Compound & Case & Theory & Remark & Segregation energy from the ninth atomic layer to the top atomic layer (negative if favourable) [eV] & Layer-9-to-layer-2 segregation energy, negative for favourable segregation [eV] & E$_{seg}$ from layer 9 to layer 3 between dimer rows, negative if favourable [eV] & Layer-9-to-layer-3 segregation energy at an under-row site, negative for favourable segregation [eV] & Surface segregation energy from the 9th to the 4th atomic layer (between dimer rows), negative if favored [eV] & Energy to move the atom from the ninth to the fourth atomic layer below a dimer row, negative if favourable [eV] \\
\hline
clean Si(001)-2×1, strained by −1.5% in its plane & neutral As atom on Si's site, 2.29 nm² surface cell & HSE06-D3(BJ)//r2SCAN+rVV10 & r2SCAN+rVV10 missed its lab check; a carrier lies partly on the slab's underside; its electronic state is in doubt; may include the trapping of the dopant's carrier & -1.37 & -0.39 & -0.09 & -0.34 & -0.13 & -0.41 \\